Relaxed structures from a DFT study of As on N's site at the threading edge (a-type) dislocation in GaN (P63mc)

They can include metastable forms and reference structures, such as a clean host or a free molecule. Learned potentials proposed many of the starting structures, and made any amorphous part.

The defect in the dipole's cell (AsGa340N339), relaxed in r2SCAN:
680
Lattice="27.1075 0 -0.0001 1.6682 27.6389 -0.0003 0 0 10.3674" pbc="T T T"
Ga 19.416 0.196 -0.001
Ga 22.779 0.179 -0.001
Ga 16 0.394 0.004
Ga 2.501 0.539 -0.001
Ga 12.623 0.564 0.001
Ga 5.896 0.702 0
Ga 9.249 0.715 0
Ga 7.579 3.474 -0.001
Ga 18.034 8.446 -0.001
Ga 21.158 8.377 -0.001
Ga 22.714 11.145 0
Ga 19.643 11.186 0.001
Ga 25.776 11.225 -0.001
Ga 16.614 11.341 0
Ga 21.189 13.914 -0.001
Ga 24.238 13.936 0.001
Ga 18.182 14.084 0.003
Ga 15.204 14.307 0
Ga 22.72 16.606 0.006
Ga 19.739 16.781 0.012
Ga 16.786 17.066 0.005
Ga 13.783 17.256 0.003
Ga 10.734 17.38 0
Ga 24.141 19.422 0.006
Ga 18.462 19.82 0.017
Ga 15.424 19.989 0.008
Ga 12.334 20.116 0.003
Ga 9.21 20.173 0
Ga 17.245 22.666 0.005
Ga 20.272 22.663 0.027
Ga 14.045 22.816 0.001
Ga 10.831 22.903 0
Ga 22.731 25.026 0.016
Ga 19.215 25.322 0.013
Ga 15.861 25.446 0.001
Ga 9.233 25.644 -0.001
Ga 12.533 25.59 0
Ga 21.331 19.364 0.245
As 22.247 21.565 0.543
N 21.158 8.38 1.948
N 24.294 8.398 1.947
N 18.033 8.454 1.948
N 27.407 8.515 1.945
N 14.946 8.61 1.946
N 3.34 8.733 1.938
N 11.935 8.832 1.933
N 6.17 9.142 1.893
N 9.122 9.212 1.884
N 19.648 11.197 1.942
N 22.713 11.155 1.94
N 25.766 11.242 1.939
N 16.621 11.359 1.943
N 1.664 11.451 1.937
N 13.632 11.573 1.939
N 4.596 11.77 1.923
N 10.697 11.846 1.921
N 7.637 11.93 1.917
N 21.193 13.92 1.931
N 24.223 13.961 1.932
N 18.195 14.102 1.942
N 27.214 14.171 1.933
N 15.218 14.331 1.943
N 3.068 14.454 1.932
N 12.238 14.546 1.936
N 6.105 14.628 1.93
N 9.188 14.656 1.931
N 22.704 16.637 1.921
N 19.747 16.794 1.939
N 25.674 16.862 1.922
N 16.798 17.086 1.946
N 1.527 17.162 1.932
N 4.565 17.343 1.936
N 13.793 17.276 1.943
N 7.649 17.418 1.938
N 10.739 17.393 1.94
N 24.014 19.467 1.922
N 26.976 19.853 1.931
N 2.951 20.046 1.939
N 12.345 20.12 1.949
N 6.072 20.15 1.943
N 9.211 20.175 1.946
N 20.341 22.52 1.934
N 25.061 22.469 1.935
N 28.257 22.676 1.944
N 4.381 22.826 1.949
N 22.777 0.145 1.969
N 19.422 0.161 1.968
N 26.195 0.313 1.962
N 16.008 0.351 1.967
N 2.499 0.504 1.962
N 12.625 0.533 1.965
N 5.894 0.68 1.968
N 9.248 0.695 1.969
N 17.799 2.937 1.963
N 21.116 2.874 1.961
N 24.433 2.907 1.962
N 0.703 3.051 1.961
N 14.428 3.104 1.963
N 4.12 3.251 1.966
N 11.028 3.301 1.967
N 7.578 3.465 1.98
N 19.508 5.632 1.957
N 22.759 5.612 1.956
N 16.241 5.731 1.959
N 26.032 5.675 1.957
N 2.251 5.832 1.961
N 12.923 5.91 1.961
N 5.667 6.103 1.973
N 9.51 6.186 1.971
N 18.557 19.8 1.957
N 15.458 19.991 1.952
N 17.247 22.638 1.96
N 14.043 22.805 1.956
N 7.61 22.902 1.952
N 10.83 22.894 1.954
N 22.756 24.973 1.986
N 26.273 25.216 1.96
N 19.234 25.253 1.975
N 2.571 25.413 1.957
N 15.864 25.415 1.962
N 5.922 25.568 1.959
N 9.232 25.626 1.961
N 12.533 25.57 1.962
Ga 22.517 18.447 2.539
Ga 19.985 18.638 2.543
Ga 19.447 2.018 2.59
Ga 22.774 2.004 2.59
Ga 26.152 2.149 2.591
Ga 16.074 2.184 2.594
Ga 2.45 2.338 2.594
Ga 12.688 2.372 2.595
Ga 5.88 2.533 2.598
Ga 9.277 2.552 2.597
Ga 21.128 4.718 2.591
Ga 17.852 4.781 2.591
Ga 24.406 4.751 2.59
Ga 0.622 4.884 2.592
Ga 14.537 4.937 2.591
Ga 4.012 5.081 2.598
Ga 11.152 5.137 2.595
Ga 7.562 5.324 2.634
Ga 19.573 7.473 2.593
Ga 22.732 7.452 2.593
Ga 25.889 7.512 2.593
Ga 16.434 7.569 2.593
Ga 1.906 7.653 2.594
Ga 13.343 7.728 2.593
Ga 4.939 7.866 2.596
Ga 10.349 7.937 2.591
Ga 21.169 10.213 2.593
Ga 24.264 10.231 2.593
Ga 18.088 10.289 2.595
Ga 27.332 10.35 2.592
Ga 15.055 10.451 2.593
Ga 3.237 10.57 2.589
Ga 12.067 10.667 2.587
Ga 6.156 10.938 2.588
Ga 9.151 10.991 2.586
Ga 19.648 13.02 2.594
Ga 22.718 12.974 2.591
Ga 25.774 13.068 2.589
Ga 16.64 13.197 2.593
Ga 1.67 13.287 2.587
Ga 13.66 13.415 2.59
Ga 4.631 13.582 2.588
Ga 7.653 13.726 2.589
Ga 10.686 13.652 2.59
Ga 21.186 15.718 2.591
Ga 24.243 15.773 2.588
Ga 18.196 15.933 2.597
Ga 27.236 15.999 2.585
Ga 15.235 16.175 2.592
Ga 3.095 16.281 2.587
Ga 6.125 16.444 2.589
Ga 12.236 16.37 2.592
Ga 9.189 16.472 2.591
Ga 25.602 18.67 2.592
Ga 16.936 18.923 2.594
Ga 1.47 18.995 2.581
Ga 13.863 19.107 2.592
Ga 4.539 19.169 2.587
Ga 7.648 19.243 2.589
Ga 10.764 19.22 2.591
Ga 23.666 21.27 2.562
Ga 18.824 21.642 2.597
Ga 26.726 21.675 2.593
Ga 15.606 21.827 2.591
Ga 2.807 21.872 2.585
Ga 6.015 21.98 2.587
Ga 9.218 22.006 2.589
Ga 12.414 21.953 2.591
Ga 20.888 24.204 2.592
Ga 24.609 24.266 2.581
Ga 17.501 24.468 2.579
Ga 28.035 24.496 2.581
Ga 14.161 24.639 2.588
Ga 4.285 24.656 2.586
Ga 7.59 24.737 2.589
Ga 10.87 24.731 2.59
Ga 22.757 26.871 2.588
Ga 26.194 27.05 2.59
Ga 19.335 27.07 2.593
Ga 2.504 27.243 2.59
Ga 15.944 27.249 2.591
Ga 5.898 27.408 2.591
Ga 12.574 27.414 2.592
Ga 9.242 27.471 2.592
Ga 7.666 8.438 2.716
N 21.129 4.733 4.549
N 17.855 4.797 4.549
N 24.406 4.77 4.549
N 0.618 4.908 4.55
N 19.576 7.473 4.54
N 22.731 7.455 4.54
N 25.883 7.514 4.537
N 1.891 7.647 4.532
N 16.445 7.565 4.538
N 13.368 7.714 4.531
N 4.911 7.844 4.524
N 10.391 7.907 4.518
N 7.676 8.147 4.512
N 21.168 10.207 4.535
N 24.267 10.225 4.534
N 18.085 10.279 4.536
N 27.34 10.337 4.531
N 15.052 10.432 4.534
N 3.249 10.551 4.527
N 12.062 10.646 4.526
N 6.175 10.892 4.506
N 9.141 10.952 4.501
N 19.643 13.012 4.532
N 22.718 12.969 4.528
N 25.789 13.053 4.526
N 16.629 13.178 4.534
N 1.689 13.268 4.527
N 13.646 13.391 4.532
N 4.651 13.557 4.52
N 10.674 13.629 4.521
N 7.657 13.704 4.516
N 21.183 15.727 4.525
N 24.261 15.753 4.517
N 18.183 15.916 4.536
N 27.251 15.984 4.522
N 15.221 16.15 4.536
N 3.111 16.261 4.526
N 6.133 16.429 4.526
N 12.223 16.35 4.532
N 9.186 16.457 4.528
N 22.694 18.417 4.464
N 19.805 18.633 4.491
N 25.64 18.674 4.514
N 16.882 18.909 4.538
N 1.486 18.982 4.525
N 13.842 19.094 4.538
N 4.545 19.161 4.532
N 7.647 19.236 4.535
N 10.756 19.211 4.537
N 23.534 21.289 4.453
N 26.676 21.682 4.55
N 2.791 21.877 4.542
N 6.009 21.985 4.543
N 9.218 22.01 4.545
N 12.421 21.954 4.548
N 28.025 24.523 4.547
N 4.281 24.677 4.549
N 19.446 2.042 4.556
N 22.778 2.03 4.555
N 16.078 2.209 4.555
N 26.153 2.181 4.553
N 2.451 2.372 4.556
N 12.69 2.4 4.558
N 5.882 2.557 4.566
N 9.277 2.573 4.567
N 14.546 4.955 4.55
N 4.009 5.109 4.559
N 11.159 5.161 4.559
N 7.57 5.334 4.592
N 18.85 21.618 4.565
N 15.625 21.824 4.552
N 20.94 24.272 4.563
N 24.589 24.304 4.554
N 17.507 24.49 4.552
N 10.871 24.744 4.551
N 14.164 24.655 4.553
N 7.589 24.752 4.55
N 22.762 26.906 4.565
N 19.344 27.099 4.558
N 26.195 27.081 4.556
N 2.505 27.276 4.553
N 15.946 27.276 4.556
N 5.899 27.433 4.556
N 12.573 27.435 4.558
N 9.242 27.491 4.557
Ga 24.062 19.576 5.104
Ga 24.889 22.451 5.126
Ga 19.422 0.191 5.186
Ga 22.78 0.178 5.181
Ga 26.195 0.347 5.182
Ga 16.011 0.376 5.187
Ga 2.5 0.538 5.183
Ga 12.627 0.56 5.184
Ga 5.896 0.701 5.183
Ga 9.251 0.713 5.184
Ga 21.115 2.894 5.181
Ga 24.435 2.934 5.18
Ga 17.798 2.96 5.182
Ga 0.703 3.083 5.181
Ga 14.432 3.128 5.182
Ga 4.121 3.284 5.182
Ga 11.03 3.332 5.181
Ga 7.58 3.474 5.183
Ga 19.509 5.641 5.18
Ga 22.758 5.623 5.18
Ga 16.247 5.74 5.177
Ga 26.028 5.69 5.178
Ga 2.245 5.846 5.175
Ga 12.932 5.918 5.171
Ga 5.67 6.126 5.171
Ga 9.505 6.219 5.166
Ga 18.035 8.447 5.183
Ga 21.158 8.378 5.183
Ga 24.292 8.396 5.182
Ga 27.405 8.505 5.182
Ga 14.952 8.594 5.182
Ga 3.336 8.714 5.182
Ga 11.948 8.808 5.178
Ga 6.208 9.086 5.163
Ga 9.101 9.157 5.157
Ga 22.713 11.149 5.184
Ga 19.644 11.189 5.186
Ga 25.775 11.229 5.183
Ga 16.614 11.341 5.184
Ga 1.677 11.432 5.179
Ga 13.625 11.549 5.18
Ga 4.62 11.741 5.175
Ga 10.682 11.818 5.175
Ga 7.643 11.905 5.174
Ga 21.19 13.922 5.188
Ga 24.234 13.946 5.183
Ga 18.183 14.084 5.188
Ga 27.231 14.154 5.178
Ga 15.203 14.306 5.184
Ga 3.091 14.432 5.178
Ga 12.224 14.523 5.182
Ga 6.117 14.611 5.179
Ga 9.184 14.64 5.18
Ga 22.722 16.637 5.178
Ga 19.736 16.796 5.19
Ga 25.684 16.861 5.176
Ga 1.542 17.145 5.176
Ga 16.78 17.066 5.191
Ga 4.575 17.33 5.18
Ga 13.781 17.257 5.187
Ga 7.651 17.408 5.182
Ga 10.733 17.381 5.184
Ga 18.459 19.796 5.201
Ga 26.999 19.852 5.17
Ga 2.955 20.041 5.177
Ga 15.426 19.985 5.189
Ga 6.073 20.148 5.181
Ga 12.335 20.115 5.186
Ga 9.209 20.172 5.183
Ga 17.278 22.66 5.198
Ga 28.221 22.69 5.17
Ga 4.37 22.838 5.179
Ga 14.058 22.814 5.187
Ga 7.608 22.911 5.182
Ga 10.834 22.902 5.184
Ga 22.768 25.027 5.191
Ga 26.261 25.24 5.18
Ga 19.237 25.274 5.192
Ga 2.566 25.442 5.18
Ga 15.871 25.437 5.184
Ga 5.922 25.589 5.181
Ga 9.234 25.643 5.183
Ga 12.537 25.588 5.184
Ga 20.374 22.587 5.311
Ga 21.318 19.277 5.376
N 24.112 19.504 7.05
N 26.193 0.31 7.146
N 16.008 0.351 7.147
N 2.498 0.504 7.146
N 12.625 0.534 7.148
N 17.799 2.938 7.147
N 21.116 2.875 7.145
N 24.433 2.908 7.145
N 0.702 3.05 7.145
N 14.429 3.104 7.146
N 4.12 3.25 7.15
N 19.508 5.633 7.14
N 22.759 5.614 7.14
N 16.242 5.732 7.142
N 26.031 5.676 7.141
N 2.251 5.831 7.145
N 12.923 5.91 7.145
N 21.158 8.383 7.132
N 24.293 8.401 7.131
N 18.034 8.457 7.132
N 27.407 8.515 7.129
N 14.946 8.611 7.13
N 3.34 8.732 7.122
N 11.935 8.832 7.117
N 6.17 9.142 7.077
N 9.122 9.212 7.067
N 19.65 11.206 7.126
N 22.711 11.162 7.124
N 25.766 11.243 7.122
N 16.623 11.364 7.127
N 1.664 11.451 7.12
N 13.632 11.573 7.122
N 4.596 11.769 7.107
N 10.697 11.846 7.104
N 7.637 11.93 7.1
N 21.195 13.946 7.118
N 24.224 13.962 7.113
N 18.199 14.114 7.125
N 27.214 14.17 7.115
N 15.217 14.33 7.126
N 3.069 14.454 7.116
N 12.238 14.545 7.119
N 6.105 14.628 7.114
N 9.187 14.656 7.115
N 22.719 16.668 7.1
N 19.752 16.855 7.127
N 25.68 16.863 7.106
N 16.788 17.089 7.131
N 1.531 17.165 7.117
N 4.566 17.344 7.119
N 13.789 17.276 7.127
N 7.649 17.418 7.122
N 10.737 17.394 7.124
N 18.442 19.819 7.136
N 27.022 19.865 7.111
N 15.415 20.001 7.131
N 2.965 20.05 7.119
N 12.33 20.123 7.13
N 6.075 20.152 7.125
N 9.208 20.176 7.129
N 20.479 22.501 7.142
N 24.947 22.46 7.106
N 17.273 22.649 7.142
N 28.24 22.685 7.123
N 4.376 22.828 7.132
N 14.049 22.808 7.139
N 7.608 22.903 7.135
N 10.831 22.896 7.137
N 26.262 25.203 7.147
N 19.233 25.251 7.145
N 2.568 25.412 7.14
N 15.864 25.416 7.145
N 5.921 25.568 7.142
N 9.231 25.626 7.144
N 12.533 25.571 7.145
N 22.778 0.148 7.151
N 19.422 0.163 7.155
N 5.894 0.68 7.151
N 9.248 0.695 7.152
N 11.028 3.301 7.151
N 7.578 3.465 7.164
N 5.667 6.103 7.157
N 9.51 6.186 7.155
N 21.347 19.583 7.169
N 22.763 24.99 7.167
Ga 25.67 18.672 7.746
Ga 26.719 21.676 7.745
Ga 19.447 2.02 7.775
Ga 22.775 2.006 7.774
Ga 26.15 2.148 7.775
Ga 16.074 2.185 7.776
Ga 2.45 2.338 7.778
Ga 12.688 2.373 7.778
Ga 5.88 2.533 7.781
Ga 9.277 2.553 7.781
Ga 21.128 4.719 7.775
Ga 17.852 4.782 7.775
Ga 24.407 4.752 7.774
Ga 0.622 4.883 7.775
Ga 14.537 4.938 7.775
Ga 4.011 5.081 7.782
Ga 11.152 5.138 7.779
Ga 7.561 5.324 7.818
Ga 19.573 7.474 7.777
Ga 22.732 7.453 7.776
Ga 25.888 7.513 7.776
Ga 16.435 7.571 7.777
Ga 1.906 7.652 7.777
Ga 13.343 7.729 7.777
Ga 4.939 7.866 7.779
Ga 10.35 7.937 7.775
Ga 21.169 10.217 7.777
Ga 24.262 10.234 7.776
Ga 18.09 10.294 7.778
Ga 27.332 10.35 7.775
Ga 15.057 10.453 7.776
Ga 3.237 10.569 7.772
Ga 12.067 10.667 7.771
Ga 6.156 10.937 7.772
Ga 9.151 10.991 7.769
Ga 19.653 13.032 7.777
Ga 22.715 12.983 7.774
Ga 25.774 13.068 7.772
Ga 16.643 13.203 7.777
Ga 1.671 13.286 7.77
Ga 13.66 13.414 7.773
Ga 4.632 13.582 7.772
Ga 7.653 13.725 7.772
Ga 10.686 13.652 7.774
Ga 21.189 15.757 7.77
Ga 24.248 15.77 7.768
Ga 18.202 15.948 7.775
Ga 27.243 15.995 7.766
Ga 15.231 16.172 7.777
Ga 3.099 16.28 7.77
Ga 6.126 16.444 7.773
Ga 12.233 16.369 7.776
Ga 9.188 16.471 7.774
Ga 22.694 18.45 7.794
Ga 19.832 18.695 7.821
Ga 16.872 18.932 7.783
Ga 1.499 18.997 7.769
Ga 13.839 19.109 7.778
Ga 4.547 19.171 7.771
Ga 7.648 19.244 7.773
Ga 10.756 19.221 7.775
Ga 23.75 21.173 7.804
Ga 18.865 21.637 7.75
Ga 15.618 21.83 7.77
Ga 2.802 21.874 7.763
Ga 6.013 21.981 7.769
Ga 9.218 22.007 7.772
Ga 12.417 21.955 7.772
Ga 20.898 24.247 7.772
Ga 24.586 24.273 7.773
Ga 17.5 24.475 7.769
Ga 28.032 24.501 7.768
Ga 14.161 24.641 7.772
Ga 4.283 24.658 7.769
Ga 7.59 24.738 7.772
Ga 10.869 24.732 7.773
Ga 22.76 26.881 7.776
Ga 26.191 27.045 7.769
Ga 19.332 27.072 7.774
Ga 2.504 27.243 7.773
Ga 15.943 27.251 7.774
Ga 5.897 27.408 7.774
Ga 12.573 27.415 7.775
Ga 9.241 27.472 7.775
Ga 7.666 8.437 7.9
N 19.447 2.047 9.74
N 22.779 2.031 9.739
N 16.071 2.224 9.737
N 26.153 2.182 9.736
N 2.451 2.373 9.74
N 12.687 2.404 9.742
N 5.882 2.557 9.75
N 21.13 4.734 9.733
N 17.855 4.799 9.733
N 24.407 4.77 9.732
N 0.618 4.908 9.733
N 14.543 4.96 9.733
N 4.009 5.109 9.743
N 11.157 5.162 9.742
N 19.576 7.473 9.724
N 22.731 7.455 9.723
N 25.884 7.513 9.721
N 1.892 7.646 9.716
N 16.445 7.565 9.721
N 13.367 7.716 9.714
N 4.912 7.843 9.708
N 10.391 7.908 9.702
N 7.677 8.146 9.696
N 21.168 10.206 9.719
N 24.267 10.223 9.717
N 18.085 10.278 9.719
N 27.342 10.334 9.715
N 15.052 10.432 9.717
N 3.251 10.549 9.711
N 12.062 10.647 9.71
N 6.176 10.891 9.69
N 9.141 10.952 9.685
N 19.641 13.008 9.714
N 22.72 12.964 9.711
N 25.793 13.046 9.709
N 16.628 13.177 9.717
N 1.696 13.261 9.709
N 13.646 13.391 9.716
N 4.654 13.555 9.704
N 10.674 13.629 9.705
N 7.658 13.703 9.7
N 21.182 15.717 9.699
N 24.268 15.74 9.697
N 18.183 15.912 9.712
N 27.27 15.966 9.703
N 15.223 16.151 9.721
N 3.118 16.258 9.709
N 12.224 16.35 9.716
N 6.136 16.428 9.71
N 9.187 16.456 9.712
N 22.708 18.387 9.714
N 25.699 18.635 9.679
N 16.882 18.913 9.731
N 1.507 18.977 9.712
N 13.84 19.094 9.726
N 4.553 19.159 9.716
N 7.65 19.236 9.719
N 10.756 19.211 9.722
N 23.77 21.204 9.693
N 18.772 21.639 9.707
N 26.737 21.673 9.703
N 15.599 21.826 9.73
N 2.809 21.875 9.72
N 6.015 21.985 9.725
N 9.217 22.01 9.727
N 12.413 21.954 9.729
N 24.594 24.289 9.744
N 20.858 24.4 9.724
N 17.492 24.506 9.743
N 28.03 24.523 9.734
N 4.283 24.678 9.733
N 10.868 24.745 9.735
N 14.158 24.658 9.737
N 7.59 24.753 9.734
N 19.322 27.141 9.738
N 26.195 27.086 9.735
N 2.506 27.278 9.736
N 15.939 27.285 9.74
N 5.899 27.435 9.739
N 12.57 27.438 9.741
N 9.241 27.492 9.741
N 9.275 2.574 9.75
N 7.569 5.334 9.775
N 19.812 18.621 9.76
N 22.764 26.908 9.752
Ga 9.504 6.22 10.35
Ga 6.209 9.085 10.347
Ga 9.101 9.158 10.34
Ga 26.197 0.35 10.366
Ga 21.116 2.895 10.365
Ga 24.435 2.934 10.364
Ga 17.796 2.963 10.365
Ga 0.703 3.083 10.365
Ga 14.428 3.135 10.366
Ga 4.121 3.285 10.366
Ga 11.028 3.334 10.364
Ga 19.509 5.642 10.364
Ga 22.759 5.623 10.364
Ga 16.246 5.742 10.361
Ga 26.029 5.689 10.362
Ga 2.245 5.845 10.358
Ga 12.93 5.921 10.355
Ga 5.67 6.126 10.354
Ga 24.293 8.394 10.366
Ga 27.406 8.504 10.366
Ga 14.952 8.595 10.366
Ga 3.337 8.712 10.366
Ga 11.947 8.809 10.362
Ga 1.679 11.428 10.363
Ga 13.626 11.55 10.364
Ga 4.621 11.74 10.359
Ga 10.682 11.818 10.359
Ga 7.643 11.905 10.357
Ga 27.238 14.142 10.363
Ga 3.093 14.429 10.362
Ga 12.224 14.523 10.366
Ga 6.118 14.611 10.362
Ga 9.185 14.64 10.363
Ga 25.704 16.825 10.361
Ga 1.55 17.139 10.361
Ga 4.579 17.328 10.364
Ga 7.653 17.408 10.365
Ga 27.025 19.844 10.36
Ga 2.969 20.041 10.365
Ga 6.078 20.148 10.366
Ga 25.07 22.488 10.357
Ga 28.259 22.692 10.359
Ga 4.381 22.84 10.363
Ga 7.61 22.912 10.365
Ga 26.268 25.254 10.365
Ga 2.571 25.446 10.365
Ga 5.924 25.591 10.365
